Crystal & Case & Method & Remark & Length of the reacting H–Cl bond in the transition-state structure [Å] & Length of the reacting Mo–O bond in the transition-state structure [Å] & Transition-state O···H separation, minimum of 3 reacting pairs [Å] & Maximum reacting O-H separation at the transition state among 3 [Å] & Length of the reacting Mo–Cl bond in the transition-state structure [Å] \\
\hline
amorphous SiO2 surface bearing 4.1 OH groups per nm² & reaction O-H* + MoCl5 → O-MoCl4* + HCl at a full inhibitor layer of dichlorodimethylsilane (bound by SiMe2Cl2 + H* → SiC2H6Cl* + HCl; 2.8 per nm²), 1.45 nm² cell & r2SCAN+rVV10 & one patch of a glass that a learned potential made; the slab has a lower form & 1.69 & 1.98 & 0.99 & 1.83 & 2.50 \\